* O-covered Ir(111) (0.25 ML, fcc sites, 2×2), Cl atom (bonded to Zr, and to Ir of the surface; one of 2 alike) of intact adsorbed ZrCl4, coverage 0.98 per nm²: PBEsol ΔSCF on r²SCAN+rVV10 geometries (remark: its lab check passed, but had no case like this) EB(Cl 2p3/2) (EF = 0, calibrated to one experimental line) 198.33 eV
* Ge (Fd-3m) with Si on 1.85% of the Ge sites (8.1×10²⁰ cm⁻³), periodic array of neutral dopants, at the undoped r2SCAN lattice, no spin-orbit coupling, conduction band edge taken at L: r2SCAN meta-GGA (remark: not checked against measurements) calculated occupied–unoccupied gap of the doped cell on the sampled k-grid 0.420 eV